Compound, Symmetry, Theory, Hole mass along the b-axis [m_e], mh* (2° from c) [m_e], Hole effective mass at 2° from the normal to the bc plane [m_e]
Rb3Tl2Br5, C2/m, r2SCAN+rVV10, 1.8, 7.1, 25